DFT results

We ran r2SCAN on Fe₅Ni₂Pt (space group I4/mmm) and found that its unscreened plasma energy of free electrons is 6.17 eV, its least unscreened plasma energy over polarisations is 5.77 eV, its plasmonic quality −ε1/ε2 at 633 nm is 0.25, its sunlight absorbed by an opaque piece is 34 %, its daylight through a 10 nm film is 20 % and its width of hyperbolic range is 0.00 eV.
When NbWZn₄ (space group F-43m) is calculated with r2SCAN, the unscreened plasma energy of free electrons is 3.67 eV, the lowest plasmon is 17.03 eV, the sunlight absorbed by an opaque piece is 46 %, the daylight through a 10 nm film is 21 % and the mean interband ε2 from 800 to 2500 nm is 30.
When GeNb₃Ru₄ (space group R-3m) is calculated with r2SCAN, the unscreened plasma energy of free electrons is 2.76 eV, the least unscreened plasma energy over polarisations is 2.12 eV, the lowest plasmon is 23.22 eV, the sunlight absorbed by an opaque piece is 41 %, the daylight through a 10 nm film is 12 % and the width of hyperbolic range is 0.00 eV.
When AgCu₂Zn₈ (space group C2/m) is calculated with r2SCAN, the unscreened plasma energy of free electrons is 8.61 eV, the least unscreened plasma energy over polarisations is 7.84 eV, the lowest plasmon is 11.86 eV, the plasmonic quality −ε1/ε2 at 633 nm is 0.99, the sunlight absorbed by an opaque piece is 21 % and the daylight through a 10 nm film is 17 %.
When WRh6Sn (space group P4/mmm) is calculated with r2SCAN, the unscreened plasma energy of free electrons is 4.41 eV, the least unscreened plasma energy over polarisations is 3.89 eV, the sunlight absorbed by an opaque piece is 34 %, the daylight through a 10 nm film is 8 %, the width of hyperbolic range is 0.00 eV and the mean interband ε2 from 800 to 2500 nm is 49.
We ran r2SCAN+rVV10 on InTe₂Zr (space group R3m) and found that its unscreened plasma energy of free electrons is 3.08 eV, its least unscreened plasma energy over polarisations is 2.18 eV, its lowest plasmon is 15.31 eV, its interband onset is 0.42 eV, its sunlight absorbed by an opaque piece is 56 % and its daylight through a 10 nm film is 46 %.
When Ge₃Rh₄TaY₂ (space group P-4m2) is calculated with r2SCAN, the unscreened plasma energy of free electrons is 2.42 eV, the least unscreened plasma energy over polarisations is 1.39 eV, the lowest plasmon is 16.67 eV, the sunlight absorbed by an opaque piece is 48 %, the daylight through a 10 nm film is 28 % and the width of hyperbolic range is 0.00 eV.
We ran r2SCAN on Rh3Ge2 (space group P-3m1) and found that its unscreened plasma energy of free electrons is 5.22 eV, its least unscreened plasma energy over polarisations is 5.04 eV, its lowest plasmon is 20.54 eV, its sunlight absorbed by an opaque piece is 46 %, its daylight through a 10 nm film is 28 % and its width of hyperbolic range is 0.00 eV.
We ran r2SCAN on Al₄Ni₂Sc₅ (space group Pbam) and found that its unscreened plasma energy of free electrons is 3.09 eV, its least unscreened plasma energy over polarisations is 1.60 eV, its lowest plasmon is 14.41 eV, its plasmonic quality −ε1/ε2 at 633 nm is 0.00, its sunlight absorbed by an opaque piece is 43 % and its daylight through a 10 nm film is 24 %.
When Ge₂NY₄ (space group I4/mmm) is calculated with r2SCAN, the unscreened plasma energy of free electrons is 2.59 eV, the least unscreened plasma energy over polarisations is 2.50 eV, the lowest plasmon is 13.99 eV, the sunlight absorbed by an opaque piece is 57 %, the daylight through a 10 nm film is 32 % and the width of hyperbolic range is 0.00 eV.
We ran r2SCAN on ScNi5Al7 (space group Imm2) and found that its unscreened plasma energy of free electrons is 2.85 eV, its least unscreened plasma energy over polarisations is 2.28 eV, its lowest plasmon is 17.47 eV, its plasmonic quality −ε1/ε2 at 633 nm is 0.05, its sunlight absorbed by an opaque piece is 41 % and its daylight through a 10 nm film is 26 %.
We ran r2SCAN on CoFe₁₅ (space group Pm-3m) and found that its unscreened plasma energy of free electrons is 6.26 eV, its lowest plasmon is 7.04 eV, its plasmonic quality −ε1/ε2 at 633 nm is 0.03, its sunlight absorbed by an opaque piece is 39 %, its daylight through a 10 nm film is 25 % and its mean interband ε2 from 800 to 2500 nm is 15.